Computed values

| Compound | Symmetry | Case | Theory | Remark | Result |
|---|---|---|---|---|---|
| orthorhombic Cu₂MoO₄ | #70 | electrons | r2SCAN with spin–orbit coupling | - | S (300 K, doping 1e+18 cm⁻³) -704 uV/K; S (300 K, doping 1e+19 cm⁻³) -506 uV/K; S (300 K, doping 1e+20 cm⁻³) -310 uV/K; S (300 K, doping 1e+21 cm⁻³) -130 uV/K |
| triclinic C₄H₁₈Cl₆Hg₃N₂O₂S₂ | #2 | holes | r2SCAN with spin–orbit coupling | The holes are so heavy that they may hop rather than move in bands, which the calculation assumes | S (300 K, doping 1e+18 cm⁻³) 708 uV/K; S (300 K, doping 1e+19 cm⁻³) 510 uV/K; S (300 K, doping 1e+20 cm⁻³) 312 uV/K; S (300 K, doping 1e+21 cm⁻³) 110 uV/K |
| triclinic ordered Sb₂Se₀.₇₅S₂.₂₅ | #2 | holes | DFT-HSE06 | - | S (300 K, doping 1e+18 cm⁻³) 586 uV/K; S (300 K, doping 1e+19 cm⁻³) 388 uV/K; S (300 K, doping 1e+20 cm⁻³) 198 uV/K; S (300 K, doping 1e+21 cm⁻³) 64 uV/K |
| trigonal Pr₂O₂S | #164 | holes | r2SCAN with spin–orbit coupling | - | S (300 K, doping 1e+18 cm⁻³) 565 uV/K; S (300 K, doping 1e+19 cm⁻³) 369 uV/K; S (300 K, doping 1e+20 cm⁻³) 193 uV/K; S (300 K, doping 1e+21 cm⁻³) 72 uV/K |
| tetragonal ordered CaMgGe₀.₅Si₀.₅ | #99 | electrons | r2SCAN with spin–orbit coupling | The undoped crystal's own electrons and holes change the coefficient by 10 μV/K or more up to 10¹⁸ per cm³ at 300 K, up to 10¹⁹ at 600 K and up to 10²⁰ at 900 K, and the second set's often at heavier doping and lower temperature too. Those values, of which some even have their sign reversed, hang on the gap, and on giving electrons and holes the same relaxation time. r2SCAN usually makes a gap too narrow. HSE06 gives these bands a gap of 0.45 eV | S (300 K, doping 1e+18 cm⁻³) -458 uV/K; S (300 K, doping 1e+19 cm⁻³) -302 uV/K; S (300 K, doping 1e+20 cm⁻³) -147 uV/K; S (300 K, doping 1e+21 cm⁻³) -49 uV/K |
| rhombohedral BiSbTe₃ | #160 | holes | HSE06 with spin–orbit coupling | - | S (300 K, doping 1e+18 cm⁻³) 109 uV/K; S (300 K, doping 1e+19 cm⁻³) 190 uV/K; S (300 K, doping 1e+20 cm⁻³) 110 uV/K; S (300 K, doping 1e+21 cm⁻³) 29 uV/K |
| orthorhombic Y₂TiO₅ | #62 | holes | HSE06 with spin–orbit coupling | - | S (300 K, doping 1e+18 cm⁻³) 700 uV/K; S (300 K, doping 1e+19 cm⁻³) 501 uV/K; S (300 K, doping 1e+20 cm⁻³) 302 uV/K; S (300 K, doping 1e+21 cm⁻³) 102 uV/K |
| layered antiperovskite Li₇O₂Br₃ | - | electrons | HSE06 with spin–orbit coupling | - | S (300 K, doping 1e+18 cm⁻³) -392 uV/K; S (300 K, doping 1e+19 cm⁻³) -202 uV/K; S (300 K, doping 1e+20 cm⁻³) -63 uV/K; S (300 K, doping 1e+21 cm⁻³) -46 uV/K |
| orthorhombic AuAsSe | #29 | electrons | r2SCAN with spin–orbit coupling | The undoped crystal's own electrons and holes change the coefficient by 10 μV/K or more up to 10¹⁸ per cm³ at 600 K and up to 10¹⁹ at 900 K, and the second set's often at heavier doping and lower temperature too. Those values hang on the gap, and on giving electrons and holes the same relaxation time. r2SCAN usually makes a gap too narrow. HSE06 gives these bands a gap of 0.71 eV | S (300 K, doping 1e+18 cm⁻³) -422 uV/K; S (300 K, doping 1e+19 cm⁻³) -230 uV/K; S (300 K, doping 1e+20 cm⁻³) -78 uV/K; S (300 K, doping 1e+21 cm⁻³) -29 uV/K |
| iridarsenite (IrAs₂) | #14 | holes | r2SCAN with spin–orbit coupling | The undoped crystal's own electrons and holes change the coefficient by 10 μV/K or more up to 10¹⁸ per cm³ at 900 K, and the second set's often at heavier doping and lower temperature too. Those values hang on the gap, and on giving electrons and holes the same relaxation time. r2SCAN usually makes a gap too narrow. HSE06 gives these bands a gap of 1.28 eV | S (300 K, doping 1e+18 cm⁻³) 505 uV/K; S (300 K, doping 1e+19 cm⁻³) 313 uV/K; S (300 K, doping 1e+20 cm⁻³) 160 uV/K; S (300 K, doping 1e+21 cm⁻³) 76 uV/K |
| monoclinic CdZn₂Te₃ | #9 | electrons | r2SCAN with spin–orbit coupling | - | S (300 K, doping 1e+18 cm⁻³) -210 uV/K; S (300 K, doping 1e+19 cm⁻³) -70 uV/K |
| monoclinic Ca₃WO₆ | #12 | holes | HSE06 with spin–orbit coupling | The holes are so heavy that they may hop rather than move in bands, which the calculation assumes | S (300 K, doping 1e+18 cm⁻³) 806 uV/K; S (300 K, doping 1e+19 cm⁻³) 608 uV/K; S (300 K, doping 1e+20 cm⁻³) 410 uV/K; S (300 K, doping 1e+21 cm⁻³) 212 uV/K |